LDA predicts that K_{Cs} (14-fold site) in Cs3PtH5 (P4/mbm, tetragonal) (1 of 12 replaced) (remark: doubtful: it includes the strain energy of another functional's geometry) has a substitution energy of 0.3 eV.
HSE gives the (10-11) Sc2Ag2C surface (R-3m, rhombohedral) (11.2 Å thick) a computed band gap of 0.0 eV.
In the lab, Mg2GeO4 (spinel, Fd-3m) shows an optical gap of 5.1 eV (film, spectroscopic ellipsometry). HSE gives the (010) Mg2GeO4 surface (Pbam, orthorhombic) (4.5 Å thick) a computed smallest direct gap of 4.542 eV.
HSE06@PBE predicts that the (11-20) HgZn2Te3 surface (P3m1, trigonal) (8.8 Å thick) has an ionization potential of 5.6 eV.
MS0 gives Ca_{Te}⁰ in ordered Sr0.5Ca0.5Te2 (P4/nbm, tetragonal) (24-atom cell, chemical potentials of the pure elements) a defect formation energy of -0.3 eV.
LDA gives the (110) Ba2HgAsBi surface (Cmc2_1, orthorhombic) (9.2 Å thick) (remark: doubtful: it includes the strain energy of another functional's geometry) a surface energy of 0.7 J/m².
GGA-PBEsol gives Cd_{Ti} (site 1 of 2) in γ-Ti3O5 (1 of 12 replaced) a density of states within about 0.4 eV of the Fermi level of 0.624 states/eV per atom.
r2SCAN+rVV10 predicts that Ba6MoWO12 (R-3, rhombohedral) (remark: doubtful: it includes the strain energy of another functional's geometry) has an energy of formation of -2.9 eV per atom.